| Crystal | System | Method | net Bader charge on the reacting Cl atom at the saddle point [e] |
|---|---|---|---|
| (110) surface of molybdenum carrying 5.4 Cl per nm² on the terrace | etch step *MoO2Cl + *Cl → MoO2Cl2(g) (the Mo is an adatom, and takes Cl from the terrace), 1.12 nm² cell | r2SCAN+rVV10 | -0.63 |